DFT results

With ωB97M-V//ωB97X-D3(BJ), we obtain for dissociative electron attachment to gas-phase AuCl(CO) yielding Cl⁻ and Au(CO) (remark: not checked against measurements) a thermochemical threshold E$_{th}$(0 K) of 1.08 eV.